{"formula": "reaction Ru(tmm)(CO)3* → Ru(CO)3* + tmm* on Ru(0001) precovered with 3.8 NH per nm²", "case": "1.59 nm² cell, tmm: trimethylenemethane", "xc": "harmonic transition-state theory on rev-vdW-DF2", "remark": "this method missed its lab check on clean surfaces' barriers; an adsorbed state may be short-lived; the barrier may be too high, as the path starts above the reactants' lowest state; DFT didn't follow the whole path; may be too fast, as any rise to the separated fragments isn't counted", "log10 of the forward rate constant in s⁻¹ (200 °C)": 4.1, "log10 of the forward rate constant in s⁻¹ (300 °C)": 5.6, "log10 of the forward rate constant in s⁻¹ (400 °C)": 6.7}
{"formula": "surface reaction CH3NH_ads → CH3N_ads + H_ads on single-crystal Mo(111)", "xc": "harmonic transition-state theory on rev-vdW-DF2", "remark": "this method missed its lab check on barriers", "log10 of the forward rate constant in s⁻¹ (200 °C)": 5.2, "log10 of the forward rate constant in s⁻¹ (300 °C)": 6.7, "log10 of the forward rate constant in s⁻¹ (400 °C)": 7.7, "log10 of the backward rate constant in s⁻¹ (300 °C, per site at unit coverages)": 2.4}